DFT results

| Crystal | Space group | Case | Functional | Result |
|---|---|---|---|---|
| cubic Ba2ZrTiO6 | #225 | under uniaxial strain of +3% in the [001] direction, other dimensions fixed | PET-OMAD-S (machine-learned potential) | strain energy Es 10.14 meV per atom; uniaxial stress σ (positive in tension) 7.670 GPa |
| Hf2Ti2S4TeSe3 | - | sheet, +1.5% uniaxial strain along a shortest lattice vector | DFT-PBEsol | strain energy Es 1.612 meV per atom; uniaxial stress (tension positive) 1.004 N/m |